| Crystal | Case | Functional | Remark | Result |
|---|---|---|---|---|
| bare W(110) | reaction [C6H5N]H* + Hf(OiPr)4 → [C6H5N]Hf(OiPr)3* + iPrOH (Hf(OiPr)4 = tetraisopropoxohafnium) at a full inhibitor layer of aniline (bound by aniline → C6H6N* + ½ H2; 2.0 per nm²), 1.48 nm² cell, gas at 10 Pa | transition-state theory on rev-vdW-DF2//r²SCAN+rVV10 | not checked against measurements; with estimated vibrations | Arrhenius activation energy of the reaction from the adsorbed state at 250 °C 0.66 eV; log10 of the rate constant from the adsorbed state in s⁻¹ at 250 °C 6.7; log10(k_rev/s⁻¹) at 250 °C 11.8; log10 of the fraction of impinging molecules that react at 250 °C -0.4 |
| outward diffusion of C at the Mo(110) surface | 1.8 C atoms/nm², from its most stable site up to 2.15 Å deep to that on the surface | RPBE + harmonic transition-state theory on rescaled rev-vdW-DF2 geometries and vibrations | - | log₁₀(k/s⁻¹) at 200 °C 2.9; log₁₀(k/s⁻¹) at 300 °C 4.7; log₁₀(k/s⁻¹) at 400 °C 6.0 |
| In-Ga-Zn oxide (amorphous, 1:3:2 metal atomic ratio) | Ga atom (neighbours O at 1.82, 1.86, 1.89 and 2.00 Å; nearest metal Ga at 2.84 Å; 1.82 Å from the defect) at an O vacancy (charge +1; the missing O was bonded to 2 Ga and 1 Zn; nearest metals Ga at 1.7 Å, Ga at 1.8 Å, Zn at 2.0 Å, Ga at 2.7 Å and Zn at 3.4 Å) | LAK on r²SCAN geometries | not checked against measurements; a learned potential made the glass; the isotropic part lacks core polarization; this form is never the stable one in HSE06 | a_iso for ⁶⁹Ga 45.1 MHz; smallest-magnitude ⁶⁹Ga A-tensor principal value 32.8 MHz; ⁶⁹Ga hyperfine coupling A_yy (intermediate-magnitude principal value) 35.5 MHz; largest-magnitude principal value of the ⁶⁹Ga hyperfine tensor 67.0 MHz |
| the product complex of the gas-phase ligand exchange GaF3 + AlH3 → GaHF2 + AlH2F | singlet | ωB97X-D3(BJ) | - | Al–F distance (bond formed in the reaction) 1.65 Å; Al-F Mayer bond order (bond formed by the reaction) 1.10 |